{"formula": "In₅PAs₃Sb", "sg": "No. 44", "xc": "DFT-PBEsol", "shear modulus (VRH average) [GPa]": 25.44, "polycrystalline Young's modulus (Hill) [GPa]": 66.02, "Poisson's ratio (Hill)": 0.297, "Vickers hardness (empirical model) [GPa]": 3.842, "polycrystalline P-wave velocity [km s⁻¹]": 4.012, "polycrystalline shear wave velocity [km s⁻¹]": 2.154}
{"formula": "Ru3NiAl4", "sg": "Pmmm", "xc": "OFR2", "DOS near EF (about ±0.2 eV) [states/eV per atom]": 0.524}
{"formula": "NbVAu₂", "sg": "No. 123", "case": "+1.5% biaxial strain in (110), no Poisson relaxation", "xc": "DFT-PBEsol", "remark": "without LO-TO splitting", "highest phonon wavenumber at q = 0 (without LO–TO splitting) [1/cm]": 200}
{"formula": "B11 TiAg", "sg": "No. 129", "case": "uniaxial strain ε = +1.6% along [110]", "xc": "EAM (force field)", "remark": "without LO-TO splitting", "highest phonon wavenumber at q = 0 (without LO–TO splitting) [1/cm]": 258}
{"formula": "HfTa₃Rh₄", "sg": "No. 8", "case": "+1.6% biaxial strain in (001), no Poisson relaxation", "xc": "DFT-PBEsol", "softest optical mode frequency at q = 0 (negative if unstable) [1/cm]": 66.45}
{"formula": "Ca₂BrF₃", "sg": "No. 224", "xc": "PET-MAD-S 1.6 (machine-learned potential)", "formation enthalpy [eV per atom]": -3.42}
{"formula": "Ti₄CuHg₃", "sg": "No. 139", "xc": "MACE-MPA-0 (machine-learned potential)", "highest Γ-point phonon frequency of the simulation cell [1/cm]": 227.0, "energy relative to the composition-weighted average of TiHg and TiCu in their P4/mmm forms [meV per atom]": 31.29}
{"formula": "VCo₃Zn₂", "sg": "No. 123", "xc": "DFT (LDA)", "DOS near EF (about ±0.2 eV) [states/eV per atom]": 0.649}